formula  space group  functional  V/N [A^3/atom]
Mg2TiS4  Cmmm  r2SCAN  19
Y2ScZrO5N  P-6m2  r2SCAN  14
Mn2BO4  Pnma  r2SCAN+U  10
B3Se  P-3m1  r2SCAN+rVV10  14
Ca2CuSe3  Cmc21  r2SCAN  24
CrTi3Se6S2  R-3m  r2SCAN+rVV10  21
In2Ge2Te5  P-31m  r2SCAN+rVV10  31
InSiPS2  P2  r2SCAN+rVV10  24